DFT results

Ge2TeI2 (R3m)
functional: vdW-DF-cx
formation energy: -0.20 eV/atom